Simulation summary

Formula	Space group	Functional	Result
Cs3RbCd2H8	P-3m1, trigonal	DFT-r2SCAN	me* (∥ ab) 0.55 m_e; me*[001] 0.49 m_e
PdCuAuAl	F-43m	DFT-r2SCAN	average volume per atom 14 A^3/atom